We ran r2SCAN on HSE06 geometries on a substitutional Cl impurity at the C site neighboring a vacancy on the Si sublattice in 4H-SiC (4H polytype, charge +2, spin 3/2, on the hexagonal site of Si and the quasi-cubic site of C, about Cs symmetry, nucleus: Cl with 3 Si at 2.29 to 2.34 Å, part of the defect, 3.04 Å from the atom with the most spin) (remark: a state with opposed spins is lower; the ground state is unsure; the isotropic part lacks core polarization; in a test radical the isotropic part was over 25% off the all-electron value) and found that its Fermi contact term for ³⁵Cl is 19.6 MHz and its axial part b of the chlorine-35 hyperfine interaction (where A∥ = a + 2b) is 2.13 MHz.